Q: What does HSE06 give for a Br atom occupying an O lattice site (Br<sub>O</sub>) in monoclinic hafnium oxide (space group P2<sub>1</sub>/c) (charge +2, spin 1/2, on the O site with 3 Hf at a mean 2.08 Å, about C1 symmetry, nucleus: Hf with 7 O at 2.06 to 2.31 Å and 1 Br at 2.86 Å, 2.17 Å from the atom with the most spin) (remark: this charge is never the stable one; the isotropic part lacks core polarization)?
A: The smallest-magnitude principal value of the ¹⁷⁷Hf hyperfine tensor is -11.1 MHz, the ¹⁷⁷Hf A-tensor eigenvalue of intermediate magnitude is -11.8 MHz and the ¹⁷⁷Hf principal hyperfine coupling constant (largest in magnitude) is -12.9 MHz.

Q: What does HSE06 give for N on O's site next to a vacancy of O in HfZrO4 (space group Pc) (polar orthorhombic phase, Hf and Zr in alternate (001) planes, charge 0, spin 1/2, on the O site with 1 Hf and 2 Zr at a mean 2.11 Å and the O site with 2 Hf and 2 Zr at a mean 2.19 Å, about C1 symmetry, nucleus: Hf with 6 O at 2.06 to 2.27 Å and 1 N at 2.15 Å, 6.39 Å from the atom with the most spin) (remark: the isotropic part lacks core polarization)?
A: The smallest-magnitude principal value of the ¹⁷⁷Hf hyperfine tensor is 23.8 MHz, the ¹⁷⁷Hf A-tensor eigenvalue of intermediate magnitude is 24.7 MHz and the ¹⁷⁷Hf principal hyperfine coupling constant (largest in magnitude) is 26.9 MHz.

Task: estimate the HSE06 result for a N–P defect pair (N<sub>O</sub>–P<sub>Si</sub>) in hafnon (hafnium silicate) (charge +1, spin 1/2, about Cs symmetry, nucleus: Hf with 7 O at 2.11 to 2.42 Å and 1 N at 2.32 Å, 2.32 Å from the atom with the most spin) (remark: the isotropic part lacks core polarization).
Answer: smallest-magnitude principal value of the ¹⁷⁷Hf hyperfine tensor -13.9 MHz, ¹⁷⁷Hf A-tensor eigenvalue of intermediate magnitude -14.4 MHz and ¹⁷⁷Hf principal hyperfine coupling constant (largest in magnitude) -15.9 MHz